Computed values

At the vdW-DF-cx level, Sc2InAl2N5 (R3m) (R3m order with 25% unlike pairs) (remark: doubtful: it includes the strain energy of another functional's geometry) shows a ΔE relative to the R$\bar{3}$m ordered structure (0% unlike pairs) of -18.45 meV per atom.